Simulation summary

## NaS2 (space group I-42d)
DFT (r2SCAN) results
effective hole mass parallel to the ab plane: 21 m₀
hole effective mass along c: 2.2 m₀

## C16H11BrO (space group Pc)
r²SCAN+rVV10 results
4p orbital population per Br atom (occupied states): 5.0
DOS-weighted average of E − E_VBM over occupied Br 4p states: -2.70 eV

## Cr-Pd-Bi compound Cr2Pd9Bi (space group P4/mmm)
DFT (r2SCAN) results
6p orbital population per Bi atom (occupied states): 2.9
occupied Bi 6p band center relative to the Fermi level: -4.67 eV

## cesium strontium plutonium oxide (Cs2SrPu3O12) (space group P-1)
r²SCAN+U results
average Bader volume of Cs: 35.3 Å³
average Bader volume of Sr: 17.2 Å³
average Bader volume of Pu: 13.6 Å³
average Bader volume of O: 15.3 Å³

## Ni-Rh-Cu compound Ni5Rh2Cu (space group I4/mmm)
DFT (r2SCAN) results
abs. cross section per particle volume (small sphere in water, 400–700 nm): 12 μm²/μm³
abs. cross section per particle volume (small sphere in water, 700–1350 nm): 2.6 μm²/μm³

## KMn3FeO8 (space group Cm)
r²SCAN+U results
3p orbital population per K atom (occupied states): 6.0
DOS-weighted average of E − E_VBM over occupied K 3p states: -12.46 eV
3d orbital population per Mn atom (occupied states): 4.8
DOS-weighted average of E − E_VBM over occupied Mn 3d states: -4.32 eV
3d orbital population per Fe atom (occupied states): 5.6
DOS-weighted average of E − E_VBM over occupied Fe 3d states: -5.57 eV

## Ca3VI8 (space group R-3m)
r²SCAN+U+rVV10 results
absolute value of the nuclear quadrupole coupling constant of vanadium: 0.296 MHz
highest nuclear quadrupole resonance frequency of vanadium: 0.064 MHz

## F2Mn2O (space group C2/c)
r²SCAN+U results
volume: 12.5 Å³/atom

## CaMg14Al (space group Amm2)
DFT (r2SCAN) results
interband part of Im ε(ω) at a photon energy of 3 eV: 3.4
interband part of Im ε(ω) at a photon energy of 5 eV: 0.92

## Y4PI5 (space group C2/m)
r²SCAN+rVV10 results
unscreened Drude plasma energy: 1.90 eV
lowest principal unscreened plasma frequency: 0.65 eV
position of the lowest plasmon resonance: 16.29 eV
solar-weighted absorptance of an optically thick sample: 66 %
fraction of daylight transmitted by a 10-nm-thick film: 55 %
width of the hyperbolic region: 0.65 eV

## IrLi2Mg2NiSn2 (space group P-4m2)
DFT (r2SCAN) results
interband part of Im ε(ω) at a photon energy of 0.5 eV: 70
interband part of Im ε(ω) at a photon energy of 0.75 eV: 22
interband part of Im ε(ω) at a photon energy of 1 eV: 9.5
interband part of Im ε(ω) at a photon energy of 1.25 eV: 5.1
interband part of Im ε(ω) at a photon energy of 1.5 eV: 4.9
interband part of Im ε(ω) at a photon energy of 2 eV: 8.5

## Hf-Ti-Ir compound Hf2TiIr3 (space group Immm)
DFT (r2SCAN) results
average Bader volume of Hf: 12.7 Å³
average Bader volume of Ti: 8.6 Å³
average Bader volume of Ir: 22.4 Å³

## Ba2MgGa2As4 (space group C2/m)
r²SCAN+rVV10 results
elastic shear modulus: 27.7 GPa
modulus of elasticity in tension: 70.1 GPa
Poisson coefficient: 0.26
mass density: 5.36 g cm⁻³
incompressibility K: 48.2 GPa
universal elastic anisotropy (AU): 0.62

## barium calcium cadmium bromide (BaCaCdBr6) (space group P-31c)
r²SCAN+rVV10 results
formation energy relative to the convex hull: 54 meV atom⁻¹
E_coh per atom: 3.54 eV/atom
mass density: 4.07 g cm⁻³

## calcium manganese fluoride (CaMnF4) (space group C2/c)
r²SCAN+U results
second-order elastic constant C44: 26.8 GPa
second-order elastic constant C55: 45.2 GPa
second-order elastic constant C66: 30.7 GPa
second-order elastic constant C15: -1.4 GPa
second-order elastic constant C25: -3.9 GPa
second-order elastic constant C35: -4.5 GPa

## RbBeCmF6 (space group P21/m)
DFT (r2SCAN) results
absolute value of the nuclear quadrupole coupling constant of beryllium: 0.076 MHz
highest nuclear quadrupole resonance frequency of beryllium: 0.043 MHz